Calculated properties

A neutral Ga vacancy (site 5 of 6) in Ga3AlAs4 (space group Pm) (32-atom cell, from the pure elements) was studied in PBEsol (remark: doubtful), where its formation energy equals 3.15 eV.
A neutral missing silicon atom in orthorhombic silicon diselenide (space group #72) (36-atom cell, Si-rich) was studied in SevenNet-l3i5+D3(BJ) (machine-learned potential), where its formation energy equals 3.01 eV.
A neutral O vacancy in Ag5SnPbO6 (space group P312) (26-atom cell, from the pure elements) was studied in r²SCAN, where its formation energy equals 1.90 eV.
A neutral N interstitial in In2Ga3AlN6 (space group Cm) (24-atom cell, from the pure elements) was studied in PET-OMat-S (machine-learned potential), where its formation energy equals 3.48 eV.